DFT results

Compound & Symmetry & Functional & Remark & net magnetic moment μ [Bohr magnetons per atom] \\
\hline
Bi₇Cu₈GeS₁₆ & Pm, #6 & r2SCAN & - & 0.0 \\
K₂CuAlP₂ & P4̄m2, #115 & r2SCAN+rVV10 & - & 0.0 \\
MoO3 & P63/m & r2SCAN+U & - & 0.0 \\
Cs₃Pd₃In₄Ga & P6̄m2, #187 & r2SCAN+rVV10 & - & 0.0 \\
LaScS2 & R-3m & r2SCAN & - & 0.0 \\
Na20Ag3BiGe8Se28 & P2 & HSEsol & - & 0.0 \\
CsW₂O₆F & C2, #5 & r2SCAN+rVV10 & - & 0.0 \\
Tl₂W₃O₁₂ & Pbcn, #60 & r2SCAN+U & - & 0.0 \\
Cs₂Na₂PbSi₁₁As₁₀P₂ & Pm, #6 & r2SCAN & - & 0.0 \\
BeGa2N2 & P3m1 & r2SCAN & - & 0.0 \\
Nb6As7 & P-6m2 & r2SCAN & - & 0.0 \\
PbSnSeS & Cm, #8 & vdW-DF3-opt2 & - & 0.0 \\
Li₃PaSe₄ & P2/c, #13 & r2SCAN & - & 0.0 \\
Be₃SiPS₂Cl₃ & Pna2₁, #33 & r2SCAN+rVV10 & - & 0.0 \\
Sr3Sn2Se5 & C2 & r2SCAN+rVV10 & - & 0.0 \\
kyanite (Al₂SiO₅) & P1̄, #2 & r2SCAN+rVV10 & - & 0.0 \\
CuCrO₄ & Pnma, #62 & r2SCAN+rVV10 & - & 0.0 \\
Tl4In2Cr3Ti3Se16 & P-1 & r2SCAN & the magnetic order is undecided & 0.1 \\
LiCa₃SiS₃ & I4̄3m, #217 & r2SCAN & - & 0.0 \\
KSr₂PCl₂ & P6₃/mmc, #194 & r2SCAN & - & 0.0 \\
NbNi₂Pd & I4/mmm, #139 & r2SCAN+rVV10 & - & 0.0 \\
pyrochlore Y₂V₂O₇ & - & r2SCAN & - & 0.2 \\
TiNF & Pmmn, #59 & rev-vdW-DF2 & - & 0.0 \\
BiWSbO₆ & C2, #5 & r2SCAN & - & 0.0 \\
Pb₃Y₈Bi₅Te₂₄ & Cm, #8 & r2SCAN+rVV10 & - & 0.0 \\
Ba4AgSbTe2 & P4/mmm & r2SCAN+rVV10 & - & 0.0 \\
PrNi5 & P6/mmm & r2SCAN & 4f moments left out & 0.3 \\
Zr3Ni12In & P-4m2 & r2SCAN & the magnetic order is undecided & 0.0 \\
BaV₂O₆ & C222, #21 & HSE06 & - & 0.0 \\
Pt₂SnBi & Pmmn, #59 & r2SCAN+rVV10 & - & 0.0 \\
Ni₂Pt₈Cu₃Zn₂Al & P4/mmm, #123 & r2SCAN & - & 0.0 \\
Y₅IrSn₃ & Pnma, #62 & r2SCAN & - & 0.0 \\